Computed values

InAsP (81.25% P)/InAsP (37.5% P), strained to InP0.9375Sb0.0625 (001) was studied in HSE06 with spin–orbit coupling, where its conduction band offset E_c(InAs0.625P0.375) − E_c(InAs0.1875P0.8125) equals -0.200 eV, its valence band offset E_v(InAs0.1875P0.8125) − E_v(InAs0.625P0.375) equals -0.263 eV, its calculated bandgap of InAs0.1875P0.8125 equals 1.154 eV and its calculated bandgap of InAs0.625P0.375 equals 0.690 eV. Hg0.1875Mg0.8125Se0.75Te0.25/CdSe on GaSb(001) was studied in HSE06 with spin–orbit coupling, where its conduction band offset E_c(CdSe) − E_c(Hg0.1875Mg0.8125Se0.75Te0.25) equals -0.669 eV, its valence band offset E_v(Hg0.1875Mg0.8125Se0.75Te0.25) − E_v(CdSe) equals -0.034 eV, its calculated bandgap of Hg0.1875Mg0.8125Se0.75Te0.25 equals 2.091 eV and its calculated bandgap of CdSe equals 1.388 eV. Within a dielectric-dependent hybrid with spin–orbit coupling, Na0.5Ag0.5Ta0.75Sb0.25O3/KTaO3, strained to KTaO3 (001) (remark: this method failed a lab check: barrier for electrons) is found to have a conduction band offset E_c(KTaO3) − E_c(Na0.5Ag0.5Ta0.75Sb0.25O3) of -0.314 eV. Within HSE06 with spin–orbit coupling, In0.125Al0.125Ga0.75As/AlAs, strained to GaAs (001) is found to have a conduction band offset E_c(AlAs) − E_c(In0.125Al0.125Ga0.75As) of 0.131 eV, a valence band offset E_v(In0.125Al0.125Ga0.75As) − E_v(AlAs) of 0.561 eV, a calculated bandgap of In0.125Al0.125Ga0.75As of 1.280 eV and a calculated bandgap of AlAs of 1.971 eV. Ge/In0.125Al0.5Ga0.375As, strained to Ge (110) was studied in HSE06 with spin–orbit coupling (remark: this method failed a lab check: barrier for electrons), where its conduction band offset E_c(In0.125Al0.5Ga0.375As) − E_c(Ge) equals 0.284 eV. Within HSE06 with spin–orbit coupling, AlAsP (50% P)/Hg0.1875Mg0.8125S0.75Se0.25, strained to Ge (110) (remark: this method failed a lab check: barrier for electrons) is found to have a conduction band offset E_c(Hg0.1875Mg0.8125S0.75Se0.25) − E_c(AlAs0.5P0.5) of -0.376 eV. La0.5Y0.5Sc0.25In0.75O3/Ba0.5Ca0.5ZrO3, strained to Ba0.5Ca0.5ZrO3 (001) was studied in a dielectric-dependent hybrid with spin–orbit coupling (remark: this method failed a lab check: barrier for electrons), where its conduction band offset E_c(Ba0.5Ca0.5ZrO3) − E_c(La0.5Y0.5Sc0.25In0.75O3) equals -0.284 eV. ZnSe/Zn0.0625Mg0.9375S on MgS(001) was studied in HSE06 with spin–orbit coupling, where its conduction band offset E_c(Zn0.0625Mg0.9375S) − E_c(ZnSe) equals 0.503 eV, its valence band offset E_v(ZnSe) − E_v(Zn0.0625Mg0.9375S) equals 1.559 eV, its calculated bandgap of ZnSe equals 2.323 eV and its calculated bandgap of Zn0.0625Mg0.9375S equals 4.385 eV. β-Al1.5In0.25Ga0.25O3/β-Al0.5Ga1.5O3 on β-Ga2O3(010) was studied in a dielectric-dependent hybrid with spin–orbit coupling, where its conduction band offset E_c(β-Al0.5Ga1.5O3) − E_c(β-Al1.5In0.25Ga0.25O3) equals -0.456 eV, its calculated bandgap of β-Al1.5In0.25Ga0.25O3 equals 6.176 eV and its calculated bandgap of β-Al0.5Ga1.5O3 equals 5.440 eV. Within HSE06 with spin–orbit coupling, AlGaAs (68.75% Al)/InGaP (68.75% In), strained to GaAs (110) is found to have a conduction band offset E_c(In0.6875Ga0.3125P) − E_c(Al0.6875Ga0.3125As) of -0.235 eV, a valence band offset E_v(Al0.6875Ga0.3125As) − E_v(In0.6875Ga0.3125P) of -0.021 eV, a calculated bandgap of Al0.6875Ga0.3125As of 1.950 eV and a calculated bandgap of In0.6875Ga0.3125P of 1.693 eV. Within HSE06 with spin–orbit coupling, SiGe (75% Ge)/SiGe (25% Ge), strained to Si0.25Ge0.75 (001) is found to have a conduction band offset E_c(Si0.75Ge0.25) − E_c(Si0.25Ge0.75) of -0.496 eV, a valence band offset E_v(Si0.25Ge0.75) − E_v(Si0.75Ge0.25) of 0.276 eV, a calculated bandgap of Si0.25Ge0.75 of 0.925 eV and a calculated bandgap of Si0.75Ge0.25 of 0.704 eV. Within HSE06 with spin–orbit coupling, AlP/InGaP (75% In), strained to GaAs (001) is found to have a conduction band offset E_c(In0.75Ga0.25P) − E_c(AlP) of 0.222 eV, a valence band offset E_v(AlP) − E_v(In0.75Ga0.25P) of -0.493 eV, a calculated bandgap of AlP of 1.886 eV and a calculated bandgap of In0.75Ga0.25P of 1.615 eV. Within HSE06 with spin–orbit coupling, In0.4375Ga0.5625P/Al0.75Ga0.25P0.8125Sb0.1875 on GaAs(001) is found to have a conduction band offset E_c(Al0.75Ga0.25P0.8125Sb0.1875) − E_c(In0.4375Ga0.5625P) of -0.274 eV, a valence band offset E_v(In0.4375Ga0.5625P) − E_v(Al0.75Ga0.25P0.8125Sb0.1875) of -0.146 eV, a calculated bandgap of In0.4375Ga0.5625P of 1.955 eV and a calculated bandgap of Al0.75Ga0.25P0.8125Sb0.1875 of 1.535 eV. Within HSE06 with spin–orbit coupling, In0.625Al0.375As0.875P0.125/InGaAs (62.5% In), strained to InP (001) is found to have a conduction band offset E_c(In0.625Ga0.375As) − E_c(In0.625Al0.375As0.875P0.125) of -0.466 eV, a valence band offset E_v(In0.625Al0.375As0.875P0.125) − E_v(In0.625Ga0.375As) of -0.257 eV, a calculated bandgap of In0.625Al0.375As0.875P0.125 of 1.259 eV and a calculated bandgap of In0.625Ga0.375As of 0.536 eV. Within HSE06 with spin–orbit coupling, Si/Ge on Si0.75Ge0.25(110) is found to have a conduction band offset E_c(Ge) − E_c(Si) of 0.338 eV, a valence band offset E_v(Si) − E_v(Ge) of -0.958 eV, a calculated bandgap of Si of 1.052 eV and a calculated bandgap of Ge of 0.432 eV. In experiments on the interface of Ge with Si (amorphous), the conduction band offset is 0.5 eV (Si's edge is the higher, film, a-Si/a-Ge, from optical gaps and measured zero valence offset). In experiments on the interface of Si with Ge, the valence band offset is 0.17 eV (Ge's edge is the higher, photoemission). LaAl0.5Sc0.5O3/KTaO3, strained to SrTiO3 (001) was studied in a dielectric-dependent hybrid with spin–orbit coupling (remark: this method failed a lab check: barrier for electrons), where its conduction band offset E_c(KTaO3) − E_c(LaAl0.5Sc0.5O3) equals -2.730 eV. In0.8125Al0.0625Ga0.125Sb/InSb on InSb(001) was studied in HSE06 with spin–orbit coupling, where its conduction band offset E_c(InSb) − E_c(In0.8125Al0.0625Ga0.125Sb) equals 0.002 eV, its valence band offset E_v(In0.8125Al0.0625Ga0.125Sb) − E_v(InSb) equals 0.021 eV, its calculated bandgap of In0.8125Al0.0625Ga0.125Sb equals 0.055 eV and its calculated bandgap of InSb equals 0.077 eV. Al0.25Ga0.75P/GaP on GaAs0.125P0.875(001) was studied in HSE06 with spin–orbit coupling, where its conduction band offset E_c(GaP) − E_c(Al0.25Ga0.75P) equals 0.106 eV, its valence band offset E_v(Al0.25Ga0.75P) − E_v(GaP) equals -0.157 eV, its calculated bandgap of Al0.25Ga0.75P equals 2.203 eV and its calculated bandgap of GaP equals 2.152 eV. Within a dielectric-dependent hybrid with spin–orbit coupling, KTa0.5Sb0.5O3/PbTiO3, strained to KTa0.5Sb0.5O3 (001) (remark: this method failed a lab check: barrier for electrons) is found to have a conduction band offset E_c(PbTiO3) − E_c(KTa0.5Sb0.5O3) of -1.079 eV. MgS0.5625Te0.4375/CdS0.0625Se0.9375 on Zn0.9375Cd0.0625Te(001) was studied in HSE06 with spin–orbit coupling, where its conduction band offset E_c(CdS0.0625Se0.9375) − E_c(MgS0.5625Te0.4375) equals -1.506 eV, its valence band offset E_v(MgS0.5625Te0.4375) − E_v(CdS0.0625Se0.9375) equals -0.030 eV, its calculated bandgap of MgS0.5625Te0.4375 equals 2.945 eV and its calculated bandgap of CdS0.0625Se0.9375 equals 1.409 eV. Within HSE06 with spin–orbit coupling, CdTe/CdMgTe (75% Cd), strained to CdTe (001) is found to have a conduction band offset E_c(Cd0.75Mg0.25Te) − E_c(CdTe) of 0.225 eV, a valence band offset E_v(CdTe) − E_v(Cd0.75Mg0.25Te) of 0.152 eV, a calculated bandgap of CdTe of 1.266 eV and a calculated bandgap of Cd0.75Mg0.25Te of 1.643 eV. Within HSE06 with spin–orbit coupling, AlAsP (12.5% P)/ZnCdSe (87.5% Zn), strained to GaAs (110) (remark: this method failed a lab check: barrier for electrons) is found to have a conduction band offset E_c(Zn0.875Cd0.125Se) − E_c(AlAs0.875P0.125) of -0.234 eV. MgSTe (50% Te)/AlGaSb (43.75% Al), strained to InAs (110) was studied in HSE06 with spin–orbit coupling (remark: this method failed a lab check: barrier for electrons), where its conduction band offset E_c(Al0.4375Ga0.5625Sb) − E_c(MgS0.5Te0.5) equals -0.040 eV. Within HSE06 with spin–orbit coupling, In0.4375Ga0.5625Sb/In0.125Al0.75Ga0.125Sb on In0.375Ga0.625Sb(001) is found to have a conduction band offset E_c(In0.125Al0.75Ga0.125Sb) − E_c(In0.4375Ga0.5625Sb) of 0.740 eV, a valence band offset E_v(In0.4375Ga0.5625Sb) − E_v(In0.125Al0.75Ga0.125Sb) of 0.322 eV, a calculated bandgap of In0.4375Ga0.5625Sb of 0.251 eV and a calculated bandgap of In0.125Al0.75Ga0.125Sb of 1.313 eV.